First-principles data

At the r2SCAN meta-GGA level, a freestanding sheet of Ge2InS5Sb shows a directionally averaged hole effective mass (harmonic mean) of 0.677 mₑ.
At the GFN1-xTB (tight binding) level, a sheet of ZrPtS2Se2 (+1.5% uniaxial strain along a shortest lattice vector) shows a directionally averaged hole effective mass (harmonic mean) of 1.501 mₑ, a total energy per atom referenced to zero strain of 1.335 meV atom⁻¹ and a uniaxial membrane stress (negative in compression) of 0.760 N/m.
According to DFT (PBE), Hf3ZrO8 in Pmm2 (-1.6% biaxial strain in the (100) plane) (remark: doubtful) has a directionally averaged hole effective mass (harmonic mean) of 1.753 mₑ.
At the DFT (PBE) level, Pb2NiWO6 in I4/m (remark: doubtful) shows a directionally averaged hole effective mass (harmonic mean) of 2.504 mₑ.
At the DFT (PBE) level, AsBeLi in P4/nmm (+2% uniaxial deformation along [100], cell otherwise fixed) shows a directionally averaged hole effective mass (harmonic mean) of 0.290 mₑ.
According to PBE+D3(BJ), HfPtS2Se2 in P2/m (remark: doubtful: the gap is so narrow that the bands may be inverted) has a directionally averaged hole effective mass (harmonic mean) of 0.273 mₑ.
At the DFT-LDA level, In4TeSeS2 in P3m1 (remark: doubtful: the gap is so narrow that the bands may be inverted) shows a directionally averaged hole effective mass (harmonic mean) of 0.134 mₑ.
According to revPBE, C3Ge2Sn in Cm has a directionally averaged hole effective mass (harmonic mean) of 0.321 mₑ.
According to PBE+D3(BJ), Ge2Hg3K2Se8 in C2 has a directionally averaged hole effective mass (harmonic mean) of 0.673 mₑ.
At the PBE+D3(BJ) level, Cd2HgSe6Zn3 in P3m1 (remark: doubtful: the gap is so narrow that the bands may be inverted) shows a directionally averaged hole effective mass (harmonic mean) of 0.142 mₑ.
According to DFT (PBE), cotunnite-type calcium hydride in Pnma ((010) plane strained biaxially by -1.6%) (remark: doubtful) has a directionally averaged hole effective mass (harmonic mean) of 2.554 mₑ.
According to DFT (PBE), matlockite-type BaFCl in P4/nmm (at 1 GPa) has a directionally averaged hole effective mass (harmonic mean) of 1.493 mₑ.
According to PBE+D3(BJ), ClISc2Te2 in P3m1 has a directionally averaged hole effective mass (harmonic mean) of 0.606 mₑ, a polycrystalline shear modulus in the Voigt-Reuss-Hill approximation of 15.46 GPa, a VRH Young's modulus of 38.36 GPa, an elastic tensor component C11 of 65.75 GPa and an elastic tensor component C12 of 16.99 GPa.
At the DFT (PBE) level, RbLaSn2O6 in P4/mmm (remark: doubtful) shows a directionally averaged hole effective mass (harmonic mean) of 1.998 mₑ.
At the PBEsol+U level, HgMgTe3Zn in Imm2 (+2% uniaxial strain parallel to [010]) shows a directionally averaged hole effective mass (harmonic mean) of 0.165 mₑ.
At the MS2 level, a freestanding sheet of Bi5SbSeTe8 shows a directionally averaged hole effective mass (harmonic mean) of 0.579 mₑ.
According to DFT-LDA, Be5S4Se in I-4m2 has a directionally averaged hole effective mass (harmonic mean) of 0.426 mₑ, a polycrystalline shear modulus in the Voigt-Reuss-Hill approximation of 69.64 GPa, a VRH Young's modulus of 170.5 GPa, an elastic tensor component C11 of 208.4 GPa and an elastic tensor component C12 of 31.94 GPa.
At the WC level, Sb4Sr3 in Fdd2 (remark: doubtful: the gap is so narrow that the bands may be inverted) shows a directionally averaged hole effective mass (harmonic mean) of 0.700 mₑ.
At the r2SCAN meta-GGA level, CdMn3Se4 in P3m1 shows a directionally averaged hole effective mass (harmonic mean) of 0.302 mₑ and a maximum site-projected spin moment of 4.493 μ_B.
According to DFT (PBE), HfO5W in Pmn21 (pressure: 4 GPa) (remark: doubtful) has a directionally averaged hole effective mass (harmonic mean) of 1.587 mₑ.
At the r2SCAN meta-GGA level, MgGeAs2 in Pna21 shows a directionally averaged hole effective mass (harmonic mean) of 0.245 mₑ.
At the DFT (PBE) level, Cu3Sc2AlO6 in C2/m (remark: doubtful) shows a directionally averaged hole effective mass (harmonic mean) of 2.913 mₑ.
At the DFT (PBEsol) level, AlGaS3 in Cc ((001) plane strained biaxially by +0.75%) shows a directionally averaged hole effective mass (harmonic mean) of 1.248 mₑ, a total energy per atom referenced to zero strain of 0.362 meV atom⁻¹ and an average in-plane normal stress (+ tensile, − compressive) of 0.476 GPa.
According to DFT (PBEsol), Mg3Al2O6 in R3m (-1.6% biaxial strain in the (0001) plane) (remark: doubtful) has a directionally averaged hole effective mass (harmonic mean) of 4.213 mₑ.
At the DFT (PBEsol) level, ordered ZnS0.2Se0.8 in R3m shows a directionally averaged hole effective mass (harmonic mean) of 0.250 mₑ.
According to WC, LiF (lithium fluoride) (+0.8% uniaxial strain parallel to [001]) (remark: doubtful) has a directionally averaged hole effective mass (harmonic mean) of 2.521 mₑ.
According to PBEsol+D3(BJ), AlB2N3 in P63/mmc (at 3 GPa) has a directionally averaged hole effective mass (harmonic mean) of 2.353 mₑ.
At the DFT (PBE) level, ordered AlSe0.25S0.75 in Pm shows a directionally averaged hole effective mass (harmonic mean) of 0.872 mₑ.
According to DFT (PBEsol), InGa2P3 in P3m1 has a directionally averaged hole effective mass (harmonic mean) of 0.243 mₑ.
At the r2SCAN meta-GGA level, Al2GaInP4 in Cm shows a directionally averaged hole effective mass (harmonic mean) of 0.304 mₑ.
According to DFT (PBEsol), GeMg2N4Si in Pc (+1.6% uniaxial deformation along [100], cell otherwise fixed) has a directionally averaged hole effective mass (harmonic mean) of 1.579 mₑ, a total energy per atom referenced to zero strain of 2.578 meV atom⁻¹ and a tension-positive uniaxial stress of 4.737 GPa.
According to rVV10, ordered MoS0.25Se1.75 in Pm (-1.2% uniaxial strain parallel to [100]) has a directionally averaged hole effective mass (harmonic mean) of 0.945 mₑ.